Computed values

* V_O + H near the interface of a-HfO2 on a-SiO2, within non-crystalline HfO2, 5.5 Å from interface no. 1: HISS (remark: one site in one model; shallow levels aren't counted; the passivant doesn't stay bonded at the defect) stable charge with the Fermi level at the VBM of amorphous HfO2 3 e, stable charge with the Fermi level at the CBM of amorphous HfO2 1 e